Calculated properties

Crystal  Symmetry  Functional  Difference in optical absorption threshold between polarizations [eV]  IPA optical dielectric constant  Photovoltaic efficiency limit for an absorber thickness of 30 nm [%]  Absorption coefficient at 589 nm [per μm]
Sr2SbCl  R-3m, rhombohedral  r²SCAN with independent particles and G0W0's gap  0.56  5.51  8.3  1.37